First-principles data

Calculations on a neutral O vacancy defect (site 2 of 5) in Sr2LaMn2O7 (I4mm) (48-atom cell, from the pure elements) with HSE06 (remark: doubtful: it includes the strain energy of another functional's geometry) yield a formation energy of 2.16 eV.